Calculated properties

GaAl3PAs3 [Cm] by r²SCAN => lowest zone-center optical phonon frequency (negative if imaginary) 74.83 cm⁻¹
SrLi2O2 [I4_1/amd, no. 141] by r²SCAN => lowest zone-center optical phonon frequency (negative if imaginary) -103.4 cm⁻¹
27R-silicon carbide, +3% uniaxial strain along [1-100] by non-SCC DFTB (tight binding) => lowest zone-center optical phonon frequency (negative if imaginary) 94.74 cm⁻¹
LiHfIrGe [F-43m] by PBEsol => lowest zone-center optical phonon frequency (negative if imaginary) 165.1 cm⁻¹, κl,avg (300 K) 12.69 W/mK, lattice thermal conductivity (κxx + κyy + κzz)/3 at 300 K with one isotope per element 13.18 W/mK, average high-frequency dielectric constant 16.63, isotropically averaged refractive index n(λ → ∞) 4.078, birefringence n∥ − n⊥ relative to the optic axis 0.000
Pd5Sn7 [I4mm], -4.5% uniaxial strain along [100] by PET-OMat-S (machine-learned potential) => lowest zone-center optical phonon frequency (negative if imaginary) 50.82 cm⁻¹
Cs2Na2ZrS3Se [P1, no. 1] by PBEsol => lowest zone-center optical phonon frequency (negative if imaginary) 32.17 cm⁻¹, average high-frequency dielectric constant 3.275, isotropically averaged refractive index n(λ → ∞) 1.810
rhombohedral Bi [R-3m] by BEEF-vdW => lowest zone-center optical phonon frequency (negative if imaginary) 81.93 cm⁻¹
YAuIn [P-62m] by r²SCAN => lowest zone-center optical phonon frequency (negative if imaginary) 66.13 cm⁻¹
Cu4TiTe4 [I-42m, no. 121], +1.5% uniaxial strain along [110] by r²SCAN => lowest zone-center optical phonon frequency (negative if imaginary) 63.50 cm⁻¹, average high-frequency dielectric constant 11.79, isotropically averaged refractive index n(λ → ∞) 3.434
tantalum monosulfide [I4_1md, no. 109] by HSE06 => lowest zone-center optical phonon frequency (negative if imaginary) 115.8 cm⁻¹
Al2PAs [Pmc21], at 4 GPa by r²SCAN => lowest zone-center optical phonon frequency (negative if imaginary) 74.99 cm⁻¹, κl,avg (300 K) 51.12 W/mK, lattice thermal conductivity (κxx + κyy + κzz)/3 at 300 K with one isotope per element 51.12 W/mK
Cu2GeS2Te [Imm2, no. 44], +1% uniaxial strain along [010] by PBEsol => lowest zone-center optical phonon frequency (negative if imaginary) 66.36 cm⁻¹
SrAl2PtPb [I4mm] by MACE-MPA-0 (machine-learned potential) => lowest zone-center optical phonon frequency (negative if imaginary) 51.64 cm⁻¹
Mg2Al2Se3Te2 [P-3m1, no. 164] by vdW-DF3-opt2 => lowest zone-center optical phonon frequency (negative if imaginary) 30.50 cm⁻¹
CaAs2S4 [R-3m, no. 166] by rev-vdW-DF2 => lowest zone-center optical phonon frequency (negative if imaginary) 40.35 cm⁻¹
Y6InBiO2 [Fm-3m] by HSE06 => lowest zone-center optical phonon frequency (negative if imaginary) 67.50 cm⁻¹
ScTeSe [Cm, no. 8] by PBEsol => lowest zone-center optical phonon frequency (negative if imaginary) 72.81 cm⁻¹
MgPtPdSn [F-43m] by HSEsol => lowest zone-center optical phonon frequency (negative if imaginary) 87.10 cm⁻¹
Ga4CO4 [I-4] by r²SCAN => lowest zone-center optical phonon frequency (negative if imaginary) 157.9 cm⁻¹, average high-frequency dielectric constant 4.088, isotropically averaged refractive index n(λ → ∞) 2.022, birefringence n∥ − n⊥ relative to the optic axis 0.043
MoPt2-type VPt2, +1% biaxial strain in the (001) plane by MEAM (force field) => lowest zone-center optical phonon frequency (negative if imaginary) 114.5 cm⁻¹
CsKWO2F4 [Cm, no. 8] by PBEsol => lowest zone-center optical phonon frequency (negative if imaginary) 38.50 cm⁻¹, average high-frequency dielectric constant 2.552, isotropically averaged refractive index n(λ → ∞) 1.597
LiZrIn6 [P4/mmm, no. 123] by PBEsol => lowest zone-center optical phonon frequency (negative if imaginary) 62.04 cm⁻¹, phonon resistivity ρph perpendicular to c at T = 300 K 27.27 μΩ·cm, phonon-induced electrical resistivity in the c direction at 300 K 22.48 μΩ·cm, electron-phonon coupling parameter 0.485, mean free path of electrons at 300 K 6.583 nm
LaRu2Zn3 [P6/mmm, no. 191] by PBEsol => lowest zone-center optical phonon frequency (negative if imaginary) 94.01 cm⁻¹
Mg2Cu3S4Te [R3m, no. 160], +3% uniaxial strain along [0001] by PET-OMat-S (machine-learned potential) => lowest zone-center optical phonon frequency (negative if imaginary) 24.08 cm⁻¹